Calculated properties

* HfO2(001) (monoclinic, fluorinated, bridging F: 7.6 nm⁻²), C atom (bonded to H, O and 2 C) of intact adsorbed iPrOH, at a coverage of 0.95/nm²: HSE06 ΔSCF on r2SCAN+rVV10 geometries (remark: its lab check passed, but had no case like this; one of several forms of this termination; the surface is metastable, as it has a lower form) BE(C 1s) relative to E_vac of the surface prior to adsorption (single-line experimental calibration) 292.49 eV
* gaseous SiHFBrI, name: bromofluoroiodosilane: G0W0@ωB97X-D3(BJ)//ωB97X-D3(BJ) BE of occupied level 1 (levels counted from the highest, degeneracies grouped) 10.5 eV, BE of occupied level 2 (levels counted from the highest, degeneracies grouped) 11.4 eV, BE of occupied level 3 (levels counted from the highest, degeneracies grouped) 11.7 eV, BE of occupied level 4 (levels counted from the highest, degeneracies grouped) 12.7 eV, BE of occupied level 5 (levels counted from the highest, degeneracies grouped) 13.5 eV, BE of occupied level 6 (levels counted from the highest, degeneracies grouped) 16.1 eV